First-principles data

crystal & theory & formation energy from the elements [eV atom⁻¹] \\
\hline
FeB-type YNi & vdW-DF3-opt2 & -0.49 \\